First-principles data

crystal; symmetry; case; theory; nearest-neighbour Ta–Se distance, charge state +5 [Å]; nearest-neighbour Ta–Se distance, charge state +3 [Å]; nearest-neighbour Ta–Zn distance, charge state +2 [Å]; nearest-neighbour Ta–Zn distance, charge state +1 [Å]
cubic MgZn7Se8; F-43m; Ta interstitial, atomically ordered alloy; DFT-r2SCAN; 2.40; 2.67; 2.74; 2.50